MgZnGaAl₂ (#107) | DFT-PBEsol | calculated Eg: 0.00 eV
LaInSi₂ (#164), (112̄0) in-plane biaxial strain of -4.5%, no out-of-plane cell relaxation | r2SCAN+SOC | calculated Eg: 0.00 eV